DFT results

## diamond cubic Si (space group Fd-3m), Mo on Si's site, net spin 2 μB at charge 0 and 1 μB at charge -1
HSE06 results
remark: such barriers missed their lab check, and real ones can be far lower
classical barrier for electron capture at charge state 0 (configuration-coordinate diagram): 0.01 eV
Marcus electron-capture barrier, q = 0: 0.01 eV

## ordered Hf0.5Zr0.5O2 (space group Pc, no. 7), vacant O site, O position, neighbour shell 2 Hf + 1 Zr averaging 2.11 Å, spin moment 0 μB at q = +2, 1 μB at q = +1
HISS results
remark: the host also self-traps holes; such barriers missed their lab check, and real ones can be far lower
height of the crossing point above the initial-state minimum in the configuration coordinate diagram, hole capture at q = +1: 2.36 eV
ΔE_b for h⁺ capture (Marcus), initial charge state +1: 1.91 eV

## zinc-blende Si0.5Ge0.5, Ta incorporated on the Si sublattice, ordered-alloy cell, spin magnetization 0 μB with defect charge +1 and 1 μB with defect charge 0, defect charge +1 taken in a metastable atomic arrangement
DD-r²SCAN results
remark: such barriers missed their lab check, and real ones can be far lower
height of the crossing point above the initial-state minimum in the configuration coordinate diagram, hole capture at q = 0: 0.03 eV
ΔE_b for h⁺ capture (Marcus), initial charge state 0: 0.03 eV

## monoclinic Ga2O3, interstitial C atom, total spin moment of 0 μB in the +4 charge state and 1 μB in the +3 charge state
HSE06 results
remark: one charge is never the lowest (negative U); the host also self-traps holes; such barriers missed their lab check, and real ones can be far lower
height of the crossing point above the initial-state minimum in the configuration coordinate diagram, hole capture at q = +3: 0.03 eV

## Ge, H–vacancy defect pair (H_i–Va_Ge), total spin moment of 1 μB in the -2 charge state and 0 μB in the -3 charge state
HISS results
remark: the carrier changes its orbital on the way; such barriers missed their lab check, and real ones can be far lower
classical barrier for electron capture at charge state -2 (configuration-coordinate diagram): 0.01 eV
Marcus electron-capture barrier, q = -2: 0.02 eV
ΔE_b for h⁺ capture (Marcus), initial charge state -3: 0.81 eV

## monoclinic HfO2, vacant Hf site, total spin moment of 1 μB in the -3 charge state and 0 μB in the -4 charge state
HSE06 results
remark: one charge is never the lowest (negative U); the carrier changes its orbital on the way; such barriers missed their lab check, and real ones can be far lower
classical barrier for electron capture at charge state -3 (configuration-coordinate diagram): 0.70 eV
Marcus electron-capture barrier, q = -3: 0.95 eV

## 4H-SiC, interstitial Ir atom, total spin moment of 1 μB in the 0 charge state and 0 μB in the -1 charge state
HSE06 results
remark: such barriers missed their lab check, and real ones can be far lower
classical barrier for electron capture at charge state 0 (configuration-coordinate diagram): 0.28 eV
Marcus electron-capture barrier, q = 0: 0.18 eV
ΔE_b for h⁺ capture (Marcus), initial charge state -1: 0.97 eV

## beta-Si3N4, Re incorporated on the Si sublattice, total spin moment of 2 μB in the -5 charge state and 1 μB in the -6 charge state
DD-r²SCAN results
remark: an unsure charge correction; such barriers missed their lab check, and real ones can be far lower
classical barrier for electron capture at charge state -5 (configuration-coordinate diagram): 0.00 eV
Marcus electron-capture barrier, q = -5: 0.00 eV

## A-type La2O3, Mn incorporated on the La sublattice, total spin moment of 4 μB in the 0 charge state and 5 μB in the -1 charge state
r²SCAN results
remark: the carrier changes its orbital on the way; one vibration describes it poorly; the host also self-traps holes; from an extrapolated curve; such barriers missed their lab check, and real ones can be far lower
height of the crossing point above the initial-state minimum in the configuration coordinate diagram, hole capture at q = -1: 0.04 eV
ΔE_b for h⁺ capture (Marcus), initial charge state -1: 0.00 eV

## m-ZrO2, Re incorporated on the Zr sublattice, total spin moment of 1 μB in the -2 charge state and 0 μB in the -3 charge state
r²SCAN results
remark: one charge is never the lowest (negative U); the spin is unsure; a lower electronic state was found; one vibration describes it poorly; such barriers missed their lab check, and real ones can be far lower
classical barrier for electron capture at charge state -2 (configuration-coordinate diagram): 0.25 eV
Marcus electron-capture barrier, q = -2: 0.10 eV

## ZnGaInO4 (space group P2/m, no. 10), interstitial F atom, cation-ordered cell, M = 1 μB at charge 0, M = 0 μB at charge -1
DD-r²SCAN results
remark: the carrier changes its orbital on the way; one vibration describes it poorly; from an extrapolated curve; such barriers missed their lab check, and real ones can be far lower
height of the crossing point above the initial-state minimum in the configuration coordinate diagram, hole capture at q = -1: 0.00 eV

## GaN, As incorporated on the N sublattice, total spin moment of 1 μB in the +1 charge state and 0 μB in the 0 charge state
HISS results
remark: from an extrapolated curve; such barriers missed their lab check, and real ones can be far lower
height of the crossing point above the initial-state minimum in the configuration coordinate diagram, hole capture at q = 0: 0.01 eV

## InP, Ir incorporated on the In sublattice, total spin moment of 2 μB in the 0 charge state and 3 μB in the -1 charge state
HISS results
remark: the spin is unsure; such barriers missed their lab check, and real ones can be far lower
classical barrier for electron capture at charge state 0 (configuration-coordinate diagram): 0.23 eV
Marcus electron-capture barrier, q = 0: 0.23 eV
ΔE_b for h⁺ capture (Marcus), initial charge state -1: 0.96 eV

## bixbyite In2O3, vacant In site, In site in a shell of 6 O, mean radius 2.19 Å, charge states +1 and 0 with net moments of 2 μB and 1 μB respectively
HISS results
remark: the same atoms are lower as another defect; such barriers missed their lab check, and real ones can be far lower
classical barrier for electron capture at charge state +1 (configuration-coordinate diagram): 0.17 eV
Marcus electron-capture barrier, q = +1: 0.18 eV